At the optB88-vdW+U level, MgMnC₂O₆ in R-3, No. 148 (-1.5% (10-10) biaxial strain) shows a total magnetic moment per atom of 0.5 μB/atom.

At the r2SCAN meta-GGA level, Au₃NbTe₄ in P-43m, No. 215 (-3% (110) biaxial strain) shows an atomic volume of 30 A^3/atom.

According to r2SCAN+rVV10+SOC, In₄Sn₄BiSb₃ in P-43m, No. 215 (remark: doubtful) has an electronic DOS in a window of about ±0.4 eV centered on the Fermi energy of 0.461 states/eV per atom.

According to Stillinger-Weber (force field), HgZn₄Te₅ in R3m, No. 160 (uniaxial [1-100] strain of +1.5%) has a strain energy per atom of 1.157 meV/atom and a uniaxial stress (tension positive) of 0.860 GPa.

At the r2SCAN+rVV10 level, Ni5Al3 in Cmmm (+3% biaxial strain in the (010) plane, other dimensions held) shows an electronic DOS in a window of about ±0.2 eV centered on the Fermi energy of 0.481 states/eV per atom, a strain energy per atom of 24.72 meV/atom and a direction-averaged in-plane stress σip (positive for tension) of 10.91 GPa.

According to PBEsol+SOC, Ga₄AlSb₄As in Imm2, No. 44 has a ΔEf of -0.1 eV per atom.

At the r2SCAN meta-GGA level, CrB-type VB shows a ΔEf of -0.9 eV per atom. As measured, it has a formation enthalpy of -138.49 kJ/mol, or -0.71768 eV/atom (298 K).

According to r2SCAN+D3(BJ)-ATM, KNaAsH in P3m1, No. 156 (in the KNaPH lattice) has an ε(0) of 11.

According to GGA-PBEsol, Na₃Sr₃P₂Sb in P-62m, No. 189 has a lowest zone-centre optic mode frequency (negative when imaginary) of 75.55 cm-1.

According to r2SCAN meta-GGA, Ca₂CoPt₃ in C2/m, No. 12 has a bulk modulus K of 127 GPa.

According to HSE06 hybrid DFT, In₄AlPAs₄ in Imm2, No. 44 (uniaxial [100] strain of +3%, laterally clamped) has a theoretical bandgap of 0.7 eV.

According to GGA-PBEsol, Pb₂Sn₂TeS₂Se in Cm, No. 8 has a transverse acoustic velocity vT in polycrystalline form of 2.055 km/s and an elastic Debye temperature θD of 226.7 K.

According to PET-OMat-S (machine-learned potential), Al4PBiSb2 in P-4m2 (remark: without LO-TO splitting) has an ω_max(Γ) of 362 cm-1.

At the r2SCAN meta-GGA level, B2 ScIr in Pm-3m, No. 221 shows a longitudinal wave velocity of the polycrystalline aggregate of 4.674 km/s, a transverse acoustic velocity vT in polycrystalline form of 2.216 km/s and an elastic Debye temperature θD of 290.6 K.

At the GGA-PBEsol level, RbKAuAs in Amm2, No. 38 shows a lowest zone-centre optic mode frequency (negative when imaginary) of 42.42 cm-1.

According to DFT-LDA, Ge₃SnTe₄ in I-42m, No. 121 (in the Cd₃SnTe₄ lattice) has a theoretical bandgap of 0.0 eV.